formula & space group & method & E_f [eV/atom] \\
\hline
monoclinic bismuth copper oxide BiCu3O4 & P2/m & r2SCAN+rVV10 & -0.81 \\
tetragonal zirconium molybdenum cobalt silicide Zr3Mo2Co2Si2 & P4/nmm & DFT (r2SCAN) & -0.47 \\
tetragonal scandium iron silicide ScFe2Si2 & I4/mmm & DFT (r2SCAN) & -0.54 \\
monoclinic magnesium gold indium selenide MgAuInSe2 & P2_1/m & r2SCAN+rVV10 & -0.81 \\
Zn2Ta2O7 & P-1 & DFT (r2SCAN) & -2.55 \\
tetragonal manganese nickel germanide Mn2NiGe & I-4m2 & DFT (r2SCAN) & -0.20 \\
triclinic magnesium tantalum oxide Mg2Ta2O5 & P-1 & DFT (r2SCAN) & -2.77 \\
GaTaO2 & Pmm2 & DFT (r2SCAN) & -2.16 \\